DFT results

At the DFT (r2SCAN) level, ordered Ta$_{0.5}$Nb$_{2.5}$Sn [P-4m2, No. 115] shows a mean atomic volume of 19 Å^3/atom.

At the DFT (r2SCAN) level, ordered Mg$_{0.5}$Cd$_{0.5}$GeP$_{2}$ [I-4, No. 82] shows a mean atomic volume of 22 Å^3/atom.

At the DFT (r2SCAN) level, CaCuZn2 [Cmcm] shows a mean atomic volume of 18 Å^3/atom.

At the r2SCAN+rVV10 level, Ga$_{3}$Ir$_{4}$As$_{3}$Se$_{6}$ [R3, No. 146] (without spin polarization) shows a mean atomic volume of 20 Å^3/atom.

At the DFT (r2SCAN) level, Y$_{6}$SbS$_{6}$ [R-3, No. 148] shows a mean atomic volume of 24 Å^3/atom.

At the r2SCAN+rVV10 level, PbSn$_{2}$GeTe$_{4}$ [R3m, No. 160] shows a mean atomic volume of 31 Å^3/atom.

At the r2SCAN+rVV10 level, NaAu [P63/mmc] shows a mean atomic volume of 25 Å^3/atom.

According to r2SCAN+rVV10, zinc-blende gallium antimonide has a mean atomic volume of 28 Å^3/atom.